Calculated properties

MS2 run on ZrTe2 (zirconium(IV) telluride), free-standing 2D crystal, uniaxially strained by +0.5% along a shortest lattice vector finished: density of states N(E) averaged over approximately EF ± 0.2 eV = 0.271 states/eV per atom
GGA-PBE run on HfTi3 (Pmmm) finished: density of states N(E) averaged over approximately EF ± 0.2 eV = 1.686 states/eV per atom, Fermi velocity averaged over the Fermi surface = 2.677 10⁵ m/s